First-principles data

1T-chromium ditelluride in #164, scheme: MBD-FI, parts: layers by HSE06+TS (on r2SCAN+rVV10's structures) -> interlayer binding energy at the HSE06+TS level 29.3 meV Å⁻²
Cl2Co3HgO11Si4 in #8, scheme: MBD-FI, parts: layers by HSE06+TS (on r2SCAN+U+rVV10's structures) -> interlayer binding energy at the HSE06+TS level 16.2 meV Å⁻²
2H-tungsten diselenide, scheme: MBD-FI, parts: layers by HSE06+TS (on r2SCAN+rVV10's structures) -> interlayer binding energy at the HSE06+TS level 32.2 meV Å⁻²
SrCaN in P3m1, scheme: MBD-FI, parts: layers by HSE06+TS -> interlayer binding energy at the HSE06+TS level 126.0 meV Å⁻²
CdF2·2H2O in #119, scheme: MBD-FI, parts: layers by HSE06+TS (on r2SCAN+D4's structures) -> interlayer binding energy at the HSE06+TS level 96.0 meV Å⁻²
bismuth disulfide in #12, scheme: MBD-FI, parts: layers by HSE06+TS (on r2SCAN+rVV10's structures) -> interlayer binding energy at the HSE06+TS level 33.8 meV Å⁻²
ZnNiP2S6 in P21, scheme: MBD-FI, parts: layers by HSE06+TS (on r2SCAN+rVV10's structures) -> interlayer binding energy at the HSE06+TS level 18.9 meV Å⁻²
ordered TaTe0.25S1.75 in #156, scheme: MBD-FI, parts: layers by HSE06+TS (on r2SCAN+rVV10's structures) -> interlayer binding energy at the HSE06+TS level 33.2 meV Å⁻²
NaPSn in #160, scheme: MBD-FI, parts: layers by HSE06+TS (on r2SCAN+rVV10's structures) (remark: unreliable with an alkali metal) -> interlayer binding energy at the HSE06+TS level 102.7 meV Å⁻²
TaSeBr in C2/m, scheme: MBD-FI, parts: layers by HSE06+TS -> interlayer binding energy at the HSE06+TS level 23.5 meV Å⁻²
IPbSbSeTe in #150, scheme: MBD-FI, parts: layers by HSE06+TS (on r2SCAN+rVV10's structures) -> interlayer binding energy at the HSE06+TS level 11.2 meV Å⁻²
Te3SO12 in P-1, scheme: MBD, parts: layers by HSE06+TS (on r2SCAN+D4's structures) -> interlayer binding energy at the HSE06+TS level 12.6 meV Å⁻²
ClFNb2O11Ta3 in #1, scheme: MBD-FI, parts: layers by HSE06+TS (on r2SCAN+D4's structures) -> interlayer binding energy at the HSE06+TS level 10.8 meV Å⁻²
sodium tellurate dihydrate in #12, scheme: MBD-FI, parts: layers by HSE06+TS (on r2SCAN+rVV10's structures) (remark: unreliable with an alkali metal) -> interlayer binding energy at the HSE06+TS level 70.4 meV Å⁻²
Nb4S9 in #160, scheme: MBD-FI, parts: layers by HSE06+TS (on r2SCAN+rVV10's structures, with its gain from restacking) -> interlayer binding energy at the HSE06+TS level 17.3 meV Å⁻²
AlH3O6W in #173, scheme: MBD-FI, parts: layers by HSE06+TS (on r2SCAN+rVV10's structures) -> interlayer binding energy at the HSE06+TS level 71.2 meV Å⁻²
Mo2O11V2 in #166, scheme: MBD-FI, parts: layers by HSE06+TS (on r2SCAN+rVV10's structures) -> interlayer binding energy at the HSE06+TS level 46.1 meV Å⁻²
GaInS3 in #158, scheme: MBD-FI, parts: layers by HSE06+TS (on r2SCAN+rVV10's structures) -> interlayer binding energy at the HSE06+TS level 22.4 meV Å⁻²
HfSe4Ta in #10, scheme: MBD-FI, parts: layers by HSE06+TS (on r2SCAN+rVV10's structures) -> interlayer binding energy at the HSE06+TS level 28.7 meV Å⁻²
RbTe3 in #63, scheme: MBD-FI, parts: layers by HSE06+TS (on r2SCAN+rVV10's structures) (remark: unreliable with an alkali metal) -> interlayer binding energy at the HSE06+TS level 23.2 meV Å⁻²
HO2Tl in #36, scheme: MBD-FI, parts: layers by HSE06+TS (on r2SCAN+rVV10's structures) -> interlayer binding energy at the HSE06+TS level 59.8 meV Å⁻²
PdAlTe2 in P-3m1, scheme: MBD-FI, parts: layers by HSE06+TS (on r2SCAN+rVV10's structures, with its gain from restacking) -> interlayer binding energy at the HSE06+TS level 19.5 meV Å⁻²
CdPd2Te6 in #148, scheme: MBD-FI, parts: layers by HSE06+TS (on r2SCAN+rVV10's structures) -> interlayer binding energy at the HSE06+TS level 41.1 meV Å⁻²
NbPdTe5 in #63, scheme: MBD-FI, parts: layers by HSE06+TS (on r2SCAN+rVV10's structures) -> interlayer binding energy at the HSE06+TS level 25.9 meV Å⁻²
HS2Ta in #160, scheme: MBD-FI, parts: layers by HSE06+TS (on r2SCAN+rVV10's structures) -> interlayer binding energy at the HSE06+TS level 31.2 meV Å⁻²
MgSnO2(OH)2 in C2/m, scheme: MBD-FI, parts: layers by HSE06+TS (on r2SCAN+rVV10's structures) -> interlayer binding energy at the HSE06+TS level 80.3 meV Å⁻²